First-principles data

compound, space group, case, theory, remark, result
CaLi2Ge, "Fm-3m, No. 225", "Zn-on-Li substitution (Zn_Li), 1-in-32 replacement", r2SCAN+SOC, doubtful: it includes the strain energy of another functional's geometry, energy of substitution 1.05 eV
NiFe2Hf3, "P4/mmm, No. 123", "Pd-on-Ni substitution (Pd_Ni), 1-in-4 replacement", SevenNet-l3i5 (machine-learned potential), -, energy of substitution -0.32 eV
Pd2Co3Fe(11-20) surface, "P3m1, No. 156", 3.9 Å thick layer, DFT-PBEsol, -, magnetic moment 1.54 μB per atom
NiPd4, -, "film with its surfaces parallel to the (001) planes, t_film ≈ 9 Å, surface ∥ parent {100}_cubic, outermost Pd → Pt", DFT-PBEsol, -, average distance from each atom to its closest neighbor 2.626 Å; thickness between the outermost atoms 7.348 Å; first-neighbor distance from a substitutional site to the film's host atoms 2.752 Å